Crystal; Space group; System; Theory; Remark; Result
Au2Ga2LaZn; P-3m1, No. 164; -; WC; -; D(E) averaged from about 0.2 eV below to about 0.2 eV above EF 0.470 states/eV per atom
Ti2ZrMo2; R-3m; -; HSE06; -; calculated VBM–CBM gap 0.00 eV
FeNiPt2; P4/mmm, No. 123; biaxially strained by -0.5% in the (001) plane; r²SCAN; -; lowest q = 0 optical phonon frequency ν_opt (minus sign if imaginary) 101.5 cm-1
HfRu2Ti; Fm-3m, No. 225; biaxially strained by -1.2% in the (001) plane; HSE06; -; lowest q = 0 optical phonon frequency ν_opt (minus sign if imaginary) 188.1 cm-1
Al3Ni2Pt; P4/mmm, No. 123; -; HSE06; doubtful: it includes the strain energy of another functional's geometry; enthalpy of formation -0.84 eV/atom
trigonal Bi2Ge2Te5; -; -; PBEsol; -; calculated VBM–CBM gap 0.63 eV
BeHgS2; P-4m2; -; PBEsol; -; "lattice thermal conductivity at 300 K, averaged over x, y and z 5.153 W/mK; lattice thermal conductivity perpendicular to the c axis at 300 K 6.498 W/mK; direction-averaged lattice contribution to the thermal conductivity at 300 K with every element isotopically pure 5.192 W/mK"
Ag3S4TiTl; P-43m, No. 215; -; evGW@r²SCAN; doubtful: the step to a band edge, which was taken from another method's bands, may not hold here; calculated VBM–CBM gap 3.01 eV
Lu4NO3; Pm-3m, No. 221; in the unit cell of Sc4NO3; HSE12s+SOC; -; calculated VBM–CBM gap 0.00 eV
CaCdAsH; P63mc; +1% uniaxial strain along [11-20]; GAM; -; cell volume per atom 22.0 Å³/atom
AgI3Na2; Immm, No. 71; -; SevenNet-l3i5+D3(BJ) (machine-learned potential); -; enthalpy of formation -1.13 eV/atom
Cl6CrCsNa; P312, No. 149; in the unit cell of CsNaMoCl6; r²SCAN+rVV10; doubtful: the run may have ended in a false, metastable or unconverged electronic or spin state; "D(E) averaged from about 0.2 eV below to about 0.2 eV above EF 0.919 states/eV per atom; spin polarization P close to the Fermi level 86.88 %"